Simulation summary

Task: estimate the rev-vdW-DF2 result for CH3 adsorbed on Si-terminated TiSi(210) (axes b < c < a) (remark: this method missed its lab check on binding energies).
Answer: adsorption free energy in the harmonic approximation at 200 °C and 10 Pa -0.78 eV, adsorption free energy in the harmonic approximation at 300 °C and 10 Pa -0.53 eV and adsorption free energy in the harmonic approximation at 400 °C and 10 Pa -0.28 eV

Q: What does r2SCAN meta-GGA give for an In atom (bonded to 6 O; 2.59 Å from the defect) at interstitial H (charge +1; as a hydroxyl; nearest metals In at 2.3 Å, Zn at 2.5 Å, In at 2.6 Å, In at 2.6 Å and In at 2.9 Å) in amorphous oxide of In and Zn in the atomic ratio 1:1 (remark: such values missed their lab check, which had only other elements; a learned potential made the glass)?
A: The ¹¹⁵In quadrupole coupling C_Q (eQV_zz/h) is -192 MHz and the quadrupolar asymmetry is 0.27.

Task: estimate the r2SCAN+rVV10 on rev-vdW-DF2 geometries result for an ordered monolayer of the amine C12H27N (R-NH2 → RNH2*, R = dodecyl) on bare (001)-oriented monoclinic HfO₂ surface (1-molecule cell, 3.79 molecules/nm²) (remark: this kind of calculation missed its lab check; such changes were mostly too negative).
Answer: ΔΦ (vacuum level shift, no band bending) -2.51 eV

Q: What does r2SCAN meta-GGA give for glide on (111) with slip vector 1/6[112̄] in InP (F4̄3m) (slip between the narrowly spaced planes (glide set), 10×10²⁰ conduction electrons per cubic centimetre) (remark: not checked against measurements)?
A: The unstable SFE with out-of-plane relaxation only is 1082 mJ/m², the fractional slip displacement at the energy maximum, relaxed only along the plane normal is 0.5, the peak restoring shear stress from the GSFE curve, normal-only relaxation is 14.61 GPa and the generalized stacking fault energy (GSFE) at the end of the slip path, relaxed only normal to the fault plane is 20.5 mJ/m².

Q: What does PBE0-D3(BJ) give for gaseous NiCp(NO)?
A: The permanent electric dipole moment is 1.37 D, the highest occupied molecular orbital energy is -6.61 eV, the theoretical energy gap between the HOMO and LUMO is 5.02 eV, the zero-point correction is 242.4 kJ/mol and the standard absolute entropy, 298 K is 339 J/(mol K).

Task: estimate the r2SCAN meta-GGA result for aluminum at the coincidence-lattice interface between Mo(110) and bcc Ta(110) (interface of 9:8 surface cells, lattices rotated 19.5° relative to each other, Ta strain components 1.1% and 1.1%, one Mo atom per 0.63 nm² replaced by the solute at 1.3 Å from the interface) (remark: not checked against measurements; an idealized interface, with no sites tried inside the Ta; an atom of the conductor has entered the other material).
Answer: E_seg vs. substitutional solute in bulk Mo (E_seg < 0: segregation favored) 0.13 eV

Q: What does B3LYP-D4/C-PCM give for the fourth transition state in the aqueous cleavage of the Si-O bond of SiF3-OSi(OH)3 (a cluster model of SiO2) by H2F3⁻ (3 further explicit waters, etchant at 1 mol/L, associative path; at this point: Si-O breaks and H transfer)?
A: The Si–O distance to the leaving group is 3.131 angstrom and the imaginary-mode frequency ν_i (magnitude) is 54 cm-1.

Q: What does ωB97M-V//PBE0-D3(BJ) give for the gas-phase reaction TeCl(NEtMe) → TeCl + NEtMe (remark: not checked against measurements; spin-orbit coupling is treated only roughly)?
A: The bond dissociation energy at 298 K (as an enthalpy) is 186.8 kJ/mol, the reaction Gibbs free energy at 298 K and 1 bar is 136 kJ/mol, the reaction Gibbs free energy at 500 K and 1 bar is 101 kJ/mol and the reaction Gibbs free energy at 700 K and 1 bar is 67 kJ/mol.

Task: estimate the r2SCAN meta-GGA result for an O atom (bonded to 1 In, 1 Ga and 1 Zn; 2.48 Å from the defect) at interstitial H (charge -1; as H on metal; nearest metals Ga at 1.7 Å, Ga at 2.0 Å, Zn at 2.9 Å, Ga at 2.9 Å and Ga at 3.4 Å) in low-density amorphous InGaZnO₄ (5.53 g/cm³) (remark: not checked against measurements; a learned potential made the glass; usually not the lowest form at this charge; includes a lasting rearrangement of the glass; without the cell's charged background, about 0.2 eV higher per unit of positive charge; with the core hole its sign may differ).
Answer: O 1s XPS binding energy shift (initial-state approximation) referenced to the mean of all O sites in the defect-free film -0.51 eV and defect-induced initial-state shift in the O 1s binding energy of the same atom -0.13 eV

Q: What does PBE0-D3(BJ)//ωB97X-D3(BJ) give for the gas-phase dissociative ionization e⁻ + Ru(CO)(CNMe) → Ru(CNMe)⁺ + CO + 2 e⁻ (CNMe: methyl isocyanide) (remark: not checked against measurements; a ground state's spin is unsure)?
A: The thermochemical threshold at 0 K is 8.33 eV.

Q: What does DD-PBE0 give for Cl on O's site in amorphous In-Ga-Zn oxide (In:Ga:Zn = 2:1:2) (at an O site originally bonded to Zn at 2.01 Å, In at 2.08 Å, In at 2.19 Å, In at 2.24 Å, Fermi level at the conduction band minimum, against ½Cl2 and ½O2) (remark: a learned potential made the glass; not checked against measurements; one site in one model)?
A: The formation energy at charge +1 is 2.50 eV.

Task: estimate the HSE06 ΔSCF on r2SCAN+rVV10 geometries result for an O atom (bonded to Mo, and to Mg of the surface; O-Mo 1.71 Å, O-surface Mg 2.18 Å) of intact adsorbed MoO2Cl2 on bare MgO (100) substrate (adsorbate coverage of 0.71 per nm²) (remark: not checked against measurements; a bond of the surface opens; less sure, as electrons probably drifted into a level that the hole pulls down).
Answer: O 1s BE shift (reference: O attached to Mo in MoO₂Cl₂ vapor) -2.59 eV

Task: estimate the r2SCAN-D4//ωB97X-D3(BJ) result for the gas-phase dissociative electron attachment e⁻ + InCl2(NHtBu) → InCl(NHtBu)⁻ + Cl (remark: not checked against measurements).
Answer: thermochemical threshold at 0 K 1.27 eV

Task: estimate the r2SCAN meta-GGA result for a freestanding 0.61 nm (100) film of Al₃Sc (Pm3̄m) (3 atomic layers, Al-terminated on both sides, ordered H adlayer of 6 atoms/nm² on the top surface).
Answer: adsorption height of H relative to the highest film atom 1.12 angstrom and smallest H adatom–Al nearest-neighbour separation 1.80 angstrom

Q: What does r2SCAN meta-GGA give for [12̄10] symmetric tilt grain boundary with (101̄1) boundary plane in hcp Hf (remark: not checked against measurements)?
A: The separation work with plain, relaxed crystal surfaces as the final state is 3.72 J m-2 and the ideal brittle fracture energy of the perfect lattice on the GB planes is 3.90 J m-2.

Task: estimate the r2SCAN+rVV10 result for O2 on Te's site in free-standing monolayer 2H-MoTe2 (remark: not checked against measurements).
Answer: neutral-state formation energy with gaseous O₂ and solid tellurium as the reference phases -2.66 eV